Simulation summary

Compound; Symmetry; Theory; G_VRH [GPa]; Polycrystalline Young's modulus (Hill) [GPa]; Elastic modulus C11 [GPa]; Elastic modulus C12 [GPa]; Elastic modulus C13 [GPa]; Elastic modulus C33 [GPa]
BaLaFe2O5; P4/mmm; SevenNet-0 (machine-learned potential); 39.42; 105.7; 175.8; 131.0; 63.75; 149.5
BaFeSeO6; P312, no. 149; PET-OMat-S+D3(BJ) (machine-learned potential); 35.22; 94.05; 171.7; 95.90; 51.27; 135.7